Simulation summary

According to HSE06, Mn substituting for Ti (site 2 of 2) in Ti₃CrN₄ [Pmmm] (1 out of 12) has a substitution energy of 2.5 eV.
According to HISS, the (100) YCu₄Zn₂ surface [I4/mmm] (6.4 Å thick film) has a density of states within about 0.2 eV of the Fermi level of 0.304 states/eV per atom.